DFT results

Task: estimate the AM05 result for MgZr3Ir2NiIn2 [Amm2] (remark: doubtful: it includes the strain energy of another functional's geometry).
Answer: formation energy -0.6 eV/atom